Computed values

r2SCAN molecular dynamics gives the recoil ejection of AlF from the surface of rearranged form of amorphous Al2O3 with OH, then modified (OH replaced by F: 3.6 per nm²) (kick along the outward normal to the group AlF as a whole with ligands that it shared with its neighbours, which has 4 Al-O and 1 F-Al bonds to the surface and whose Al lies 2.39 Å below the highest atom, 1.11 nm² cell at 0 K, one trajectory after a recoil of 28.56 eV) (remark: a learned potential made the glass) a Δz(AlF, t = 4.98 fs) of 0.54 Å, a Δz(AlF, t = 10.23 fs) of 1.07 Å, a Δz(AlF, t = 14.8 fs) of 1.51 Å, a Δz(AlF, t = 20.57 fs) of 2.02 Å, a Δz(AlF, t = 27.42 fs) of 2.57 Å and a Δz(AlF, t = 34.05 fs) of 3.03 Å.